At the HSE06 level, a Si dangling bond (backed by three Si, a centre of the Pb family) near the interface of SiO2/Si(001) (model 4) (z = 1.3 Å into Si, with z = 0 at interface 1) (remark: one site in one model; this method failed its lab check) shows a trap energy E_T − E_V for the 0/-1 transition, referenced to the Si valence band of 0.99 eV, a trap depth below the Si conduction band, 0/-1 transition of 0.14 eV, a (0/-1) charge transition level above the VBM of amorphous SiO2 of 4.39 eV and a (0/-1) charge transition level below the CBM of amorphous SiO2 of 3.08 eV.